Crystal & System & Functional & Remark & Result \\
\hline
H-passivated Ge(100)-2×1 surface with H–Ge–Ge–H dimers & ordered monolayer of the alkene C14H25F3 (Ge-H* + R-CH=CH2 → Ge-CH2CH2R*, R = 12,12,12-trifluorododecyl), Γ = 3.13 molecules nm⁻², 2/cell & rev-vdW-DF2 & this kind of calculation missed its lab check; such changes were mostly too negative & change in work function on coating (the step in the vacuum level, with no band bending) 0.37 eV \\
adsorbate-free Ir(111) surface & ordered monolayer of the phosphonic acid C11H23O3P (R-PO(OH)2 → RPO3H* + ½ H2, R = undec-10-enyl), Γ = 5.24 molecules nm⁻², 1/cell & rev-vdW-DF2 & this kind of calculation missed its lab check; such changes were mostly too negative & change in work function on coating -2.35 eV \\